DFT results

According to TM, Na2FeRuSe6 (R-3) has a magnetization M of 0.25 μ_B/atom.
According to MACE-MPA-0 (machine-learned potential), naldrettite (Pd2Sb) has a ΔE_f of -0.46 eV per atom.
At the HISS level, Nb8TaZr3 (No. 160) (on the lattice of Zr3TaCr8) shows a N(E) within ~0.4 eV of E_F of 0.798 states/eV per atom.
According to DFT-HSE06, As2BiGa (No. 160) has a N(E) within ~0.2 eV of E_F of 0.198 states/eV per atom and an average Fermi velocity of 5.514 10⁵ m/s.
At the DFT-HSE06 level, PdRhV6 (No. 200) shows a compression modulus of 235 GPa.
At the LAK level, Fe2Ni3Pd3 (No. 6) shows a magnetization M of 1.16 μ_B/atom.
According to vdW-DF-cx, MoReS4 (P-6m2) has a magnetization M of 0.06 μ_B/atom.
According to DFT-PBEsol, BaSrCu2Si2 (P-6m2) has a calculated band-gap energy of 0.00 eV.
According to PET-OMat-S (machine-learned potential), Fe3MnSi4 (R3) has a ΔE_f of -0.50 eV per atom.
According to HSEsol, LiPt3Sb4Sr2 (No. 115) has a N(E) within ~0.2 eV of E_F of 0.299 states/eV per atom.
At the r2SCAN+rVV10 level, MoNbS2Se2 (No. 160) (at 3 GPa) shows a volume per atom of 18.9 Å^3/atom.
According to DFT-r2SCAN, In2Ga2BSb5 (R3m) has a ΔE_f of 0.04 eV per atom.